Computed values

[ωB97M-V/C-PCM//B3LYP-D4] the aqueous cleavage of the Si-Si bond of SiF-Si across the dimer of a nine-atom cage cut from Si(100) and capped with H (a cluster model of silicon) by F⁻, 3 further explicit waters, etchant at 1 mol/L, associative path (remark: this method missed its lab check): activation free energy at 25 °C (largest rise from the reactants or any earlier minimum) = 31.2 kJ/mol, log10 of the pseudo-first-order Eyring rate constant per bond in s⁻¹ at 25 °C and 1 mol/L etchant = 7.3
[r²SCAN on HSE06 geometries] cubic MgO [Fm-3m], hafnium substituting for magnesium (Hf_{Mg}), charge 0, spin 1, about C2h symmetry, nucleus: O with 5 Mg at 2.02 to 2.18 Å and 1 Hf at 2.22 Å, 2.22 Å from the atom with the most spin, mean of 2 alike: oxygen-17 quadrupole coupling constant (QCC) = 0.40 MHz, ∫(ρ↑ − ρ↓) dV over the atom's Voronoi cell = 0.087 electrons